DFT results

crystal; space group; system; method; remark; result
Ti2GeO6; P-31m; (10-12) surface; r²SCAN+U+rVV10; -; VBM depth below vacuum 7.9 eV
L21 Ru2CrSn; -; -; r2SCAN meta-GGA; -; magnetic moment per atom 0.0 μ_B/atom
Sc8WIn23; P4/mmm; -; r2SCAN meta-GGA; -; magnetic moment per atom 0.0 μ_B/atom
Ag2InGaS4; I-4; neutral Ag vacancy, Ag-rich; r²SCAN+rVV10; -; energy of formation 1.0 eV
Lu2AuZn; Fm-3m; -; r2SCAN meta-GGA; -; heat of formation -0.6 eV/atom
AgCdInSe3 (111) surface; Cc; -; r²SCAN+rVV10; -; E_surf 0.5 J/m^2
FeNi8; I4/mmm; -; r2SCAN meta-GGA; -; magnetic moment per atom 1.0 μ_B/atom
CaIn2P2; P63/mmc; -; HSE06 hybrid DFT; -; calculated electronic band gap 1.2 eV
Y11CrF36; P1; -; r2SCAN meta-GGA; -; "theoretical density 5.17 g/cm³; formation energy with respect to competing phases 61 meV/atom; cohesive energy 5.99 eV/atom"
Sr15BeCo8Nb8O48 (-111) surface; P1; NSP calculation; r²SCAN+U; may be polar; E_surf 1.6 J/m^2
Zr2Zn3Ga; R-3m; -; r2SCAN meta-GGA; -; heat of formation -0.5 eV/atom
PdHf15N8; Imm2; -; r2SCAN meta-GGA; -; "theoretical density 13.11 g/cm³; formation energy with respect to competing phases 183 meV/atom; cohesive energy 6.98 eV/atom; DOS(E_F) 0.46 per eV per atom"